Formula & Space group & System & Theory & Remark & Initial-state contribution to the Ga 2p XPS binding-energy shift from the pristine crystal, averaged over 2 atoms 2.8 Å from the defect centre [eV] & ΔE_B(Ga 2p) w.r.t. perfect bulk (initial-state approx., 1 atom, 2.9 Å from defect center) [eV] & ΔE_B(Ga 2p) w.r.t. perfect bulk (initial-state approx., 1 atom, 3.0 Å from defect center) [eV] & Initial-state contribution to the Ga 2p XPS binding-energy shift from the pristine crystal, averaged over 4 atoms 3.2 Å from the defect centre [eV] & Initial-state contribution to the Ga 2p XPS binding-energy shift from the pristine crystal, averaged over 2 atoms 3.6 Å from the defect centre [eV] & Initial-state contribution to the Ga 2p XPS binding-energy shift from the pristine crystal, averaged over 2 atoms 3.8 Å from the defect centre [eV] \\
\hline
wurtzite gallium mononitride & P63mc & As(N)–B(Ga) center, charge state 0 & r²SCAN & such values missed their lab check, which had only other elements & 0.04 & 0.03 & 0.26 & 0.16 & 0.03 & -0.01 \\